Calculated properties

PBEsol gives Fe2Co5Ni (I4/mmm, #139) (uniaxial [001] strain of -3%, laterally clamped) a strain energy of 9.120 meV per atom and a σ_uniaxial (tensile > 0) of -8.984 GPa.